Computed values

r2SCAN gives Fe at the coincidence interface of Cu(111) with Ti-terminated TiN(111) (one solute atom per 0.66 nm², matched at 4:3 surface cells, rotated by 30°, TiN strained by -2.4% and -2.4%) (remark: this method missed its lab check; an idealized interface, with no sites tried inside the TiN; the conductor would break within itself first) a change in ideal work of separation per segregant atom, Rice-Wang thermodynamic model, segregant on the TiN fracture surface (negative if embrittling) of 0.56 eV and a change in interfacial work of separation ΔW_sep per area, solute on the TiN side after fracture of 0.14 J/m2.
RPBE gives Mn substituting for Si at the coincidence interface of Si-terminated CoSi2(111) with Ta-terminated WC-type TaN(0001) (one solute atom per 0.86 nm², matched at 7:12 surface cells, rotated by 10.9°, TaN strained by -2.2% and -2.2%) (remark: the same calculation in r2SCAN missed its lab check; an idealized interface, with no sites tried inside the TaN; the conductor would break within itself first) a change in ideal work of separation per segregant atom, Rice-Wang thermodynamic model, segregant on the CoSi2 fracture surface (negative if embrittling) of -0.53 eV.
RPBE predicts that bismuth at the Σ9 (114)[1-10] symmetric tilt grain boundary in fcc copper (one solute atom per 1.08 nm²) (remark: only its sign in r2SCAN was checked against measurements) has a Rice-Wang embrittlement energy per solute atom, signed negative for embrittlers and positive for cohesion enhancers, solute not redistributed after cleavage of -1.04 eV.
RPBE predicts that In at the [1-100](11-21) STGB in hcp Ru (tilt axis [1-100], boundary plane (11-21)) (one solute atom per 0.84 nm²) (remark: only its sign in r2SCAN was checked against measurements) has a Rice-Wang embrittlement energy per solute atom, signed negative for embrittlers and positive for cohesion enhancers, solute not redistributed after cleavage of -1.83 eV.
r2SCAN predicts that Si substituting for Ru at the coincidence interface of RuAl(110) with Si-terminated 3C-SiC(111) (one solute atom per 1.64 nm², matched at 13:20 surface cells, rotated by 16.1°, SiC strained by 0.8% and -1.3%) (remark: this method missed its lab check; an idealized interface, with no sites tried inside the SiC; the host has moments that may be an artifact; includes a transfer of charge that parted faces wouldn't have) has a change in ideal work of separation per segregant atom, Rice-Wang thermodynamic model, segregant on the SiC fracture surface (negative if embrittling) of -0.36 eV and a change in interfacial work of separation ΔW_sep per area, solute on the SiC side after fracture of -0.04 J/m2.
RPBE predicts that Mg_Rh at the Σ3 (111)[1-10] STGB in CsCl-type RhAl (one solute atom per 0.61 nm²) (remark: not checked against measurements; the fracture surfaces are metastable) has a Rice-Wang embrittlement energy per solute atom, signed negative for embrittlers and positive for cohesion enhancers, solute not redistributed after cleavage of -0.95 eV.
r2SCAN predicts that Ti substituting for Si at the coincidence interface of tetragonal MoSi2(110) with Ta-terminated WC-type TaN(0001) (one solute atom per 0.71 nm², matched at 4:9 surface cells, rotated by 0.1°, TaN strained by 2.8% and 2.5%) (remark: this method missed its lab check; an idealized interface, with no sites tried inside the TaN; the host has moments that may be an artifact; the conductor would break within itself first) has a change in ideal work of separation per segregant atom, Rice-Wang thermodynamic model, segregant on the TaN fracture surface (negative if embrittling) of 0.88 eV and a change in interfacial work of separation ΔW_sep per area, solute on the TaN side after fracture of 0.20 J/m2.
PBEsol predicts that NiAl (CsCl prototype), Σ5 (210)[001] symmetric tilt GB, W on Al site (one solute atom per 0.73 nm²) (remark: not checked against measurements) has a Rice-Wang embrittlement energy per solute atom, signed negative for embrittlers and positive for cohesion enhancers, solute not redistributed after cleavage of 1.10 eV.
RPBE predicts that interstitial C at the coincidence heterointerface joining Al-terminated θ-phase CuAl2(001) to Ta-terminated WC-structured TaN(0001) (one solute atom per 1.08 nm², matched at 3:15 surface cells, rotated by 15°, TaN strained by 0.1% and -3.7%) (remark: the same calculation in r2SCAN missed its lab check; an idealized interface, with no sites tried inside the TaN; the fracture surfaces are metastable; may depend strongly on the coverage; the conductor would break within itself first) has a change in ideal work of separation per segregant atom, Rice-Wang thermodynamic model, segregant on the CuAl2 fracture surface (negative if embrittling) of -0.36 eV.
PBEsol gives Mg at the [1-10] Σ19 (116) symmetric tilt grain boundary in bcc Mo (one solute atom per 0.61 nm²) (remark: only its sign in r2SCAN was checked against measurements) an effect of solute on work of separation, per solute atom, Rice-Wang (positive = cohesion-enhancing, negative = embrittling), ground-state solute site on either fracture surface of -1.35 eV.
PBEsol predicts that Fe at the Ru(0001)/β-Si3N4(0001) coincidence interface (one solute atom per 1.58 nm², matched at 25:3 surface cells, rotated by 30°, Si3N4 strained by 2.6% and 2.6%) (remark: the same calculation in r2SCAN missed its lab check; an idealized interface, with no sites tried inside the Si3N4; the fracture surfaces are metastable) has a change in Griffith work of interfacial separation per solute atom (Rice-Wang, negative if embrittling), solute on the ruthenium fracture surface of 0.12 eV.
PBEsol gives niobium at the coincidence-lattice interface of copper (111) with the nitrogen-terminated (0001) face of WC-type TaN (one solute atom per 0.66 nm², matched at 4:3 surface cells, rotated by 30°, TaN strained by -0.6% and -0.6%) (remark: the same calculation in r2SCAN missed its lab check; an idealized interface, with no sites tried inside the TaN; may depend strongly on the coverage; the two sides sheared, so it depends on the coverage; the fracture surfaces are metastable) a change in Griffith work of interfacial separation per solute atom (Rice-Wang, negative if embrittling), solute on the copper fracture surface of 2.87 eV.
r2SCAN predicts that Si-site Mo at the coincidence heterointerface of CoSi2(111) (Si termination) with Ru(0001) (one solute atom per 0.86 nm², matched at 7:13 surface cells, rotated by 5.2°, Ru strained by 2% and 2%) (remark: this method missed its lab check; an idealized interface, with no sites tried inside the Ru; the conductor would break within itself first) has a change in Griffith work of interfacial separation per solute atom (Rice-Wang, negative if embrittling), solute on the ruthenium fracture surface of 2.29 eV and a segregation-induced change in ideal work of fracture per unit area, solute ending up on the Ru fracture surface of 0.43 J/m2.
RPBE gives Si at the coincidence-site interface joining Ru(0001) to TiN(001) (one solute atom per 1.01 nm², matched at 16:11 surface cells, rotated by 4.3°, TiN strained by 3.1% and -0.2%) (remark: the same calculation in r2SCAN missed its lab check; an idealized interface, with no sites tried inside the TiN) a change in Griffith work of interfacial separation per solute atom (Rice-Wang, negative if embrittling), solute on the ruthenium fracture surface of 0.05 eV.
r2SCAN predicts that Mo at the Σ3 (111)[1-10] symmetric tilt grain boundary in fcc Rh (one solute atom per 0.75 nm²) (remark: only its sign was checked against measurements; the host has moments that may be an artifact) has an effect of solute on work of separation, per solute atom, Rice-Wang (positive = cohesion-enhancing, negative = embrittling), ground-state solute site on either fracture surface of -0.27 eV and a change in ideal work of separation per area, solute in its most stable free-surface site on either side of -0.06 J/m2.
RPBE predicts that substitutional As (on Si sites) at the metastable coincidence interface of tetragonal MoSi2(110) and low-quartz SiO2(0001) terminated by O (one solute atom per 1.59 nm², matched at 9:7 surface cells, rotated by 19°, SiO2 strained by 4.4% and 4%) (remark: the same calculation in r2SCAN missed its lab check; an idealized interface, with no sites tried inside the SiO2; the partner has distorted; the clean interface may be only metastable; the conductor would break within itself first; the fracture surfaces are metastable; the bare oxygen-rich face may have a lower form) has a change in ideal work of separation per segregant atom, Rice-Wang thermodynamic model, segregant on the MoSi2 fracture surface (negative if embrittling) of -1.32 eV.